First-principles data

ordered In₀.₇₅Al₀.₂₅P (R-3m, rhombohedral), under 6 GPa pressure | PBEsol | average volume per atom 18 A^3/atom